DFT results

When the surface reaction CC(O)CHCO_ads → OCCHCO_ads + C_ads over Rh(100) is calculated with RPBE//rev-vdW-DF2 (remark: not checked against measurements), the energy change of the surface reaction, each species adsorbed on its own is -0.46 eV.